Simulation summary

Task: estimate the PBEsol result for a (110) slab of SrS (around 8 Å in thickness).
Answer: a-axis lattice constant 4.226 Å, lattice constant b 5.976 Å, average nearest-neighbor distance 2.864 Å and geometric thickness (center to center of the outermost atoms) 6.252 Å

Task: estimate the PBE result for a neutral vacancy on the indium sublattice (site 1 of 3) in AlInN2 [P3m1] (36-site supercell) (remark: doubtful: the moment doesn't fit the electron count, so bands are partly filled on this k-mesh).
Answer: total spin magnetic moment of the cell 2.84 μB and largest on-site spin moment 0.561 μB

Task: estimate the r2SCAN result for the (010) surface of GaAlIn3N2As3 [Cm] (3.9 Å thick) (remark: doubtful: it includes the strain energy of another functional's geometry).
Answer: E_surf 0.43 J m⁻²

Q: What does PBE+D3(BJ) give for a two-dimensional structure of BiBr3 [C2/m] (2L)?
A: The ionization potential (IP) is 7.09 eV.

Q: What does PBEsol give for MoWGe2Si2 [C2/m]?
A: The density of states within about 0.4 eV of the Fermi energy is 0.186 states/eV per atom.

Q: What does PBE+D3 give for SiCO4 [C2221]?
A: The directionally averaged hole effective mass (harmonic mean) is 1.905 m0, the VRH shear modulus G is 60.81 GPa, the Hill-averaged Young's modulus is 139.2 GPa, the frequency of the highest optical mode at Γ in the computed cell is 1179 cm^-1, the excess enthalpy over a mechanical mixture of P41212 SiO2 and P41212 CO2 is 6.215 meV per atom and the Poisson's ratio (Voigt–Reuss–Hill average) is 0.145.

Q: What does PBEsol give for the (110) surface of Al2MnMo3 [P4mm] (6.6 Å thick) (remark: doubtful)?
A: The density of states within about 0.2 eV of the Fermi energy is 0.718 states/eV per atom.

Task: estimate the PBE result for the (11-20) surface of AgCoAs2 [P-3m1] (3.8 Å thick).
Answer: average nearest-neighbor distance 2.374 Å, distance between the top and bottom atomic planes of the slab 2.380 Å and minimum nearest-neighbour distance 2.281 Å

Task: estimate the HSE06 result for the (11-20) surface of Hg2ZnS2Se [P3m1] (4.2 Å film).
Answer: calculated band-gap energy 2.45 eV

Task: estimate the r2SCAN result for germanium replacing silicon (4-fold site) in CuZrSi2 [P4/nmm] (-1% biaxial strain in the (001) plane (indexed on the ordered cell), 1 in 16).
Answer: density of states within about 0.4 eV of the Fermi energy 0.319 states/eV per atom

Task: estimate the PBE+D3(BJ) result for a sheet of TaMoSe4 [Cm] (2 layers).
Answer: cleavage energy 0.64 J m⁻²

Q: What does AM05 give for Mo2CrTi3N6 [P-6] (remark: doubtful: it includes the strain energy of another functional's geometry)?
A: The excess enthalpy over a mechanical mixture of P-6 TiMoN2 and P-6 TiCrN2 is 7.786 meV per atom.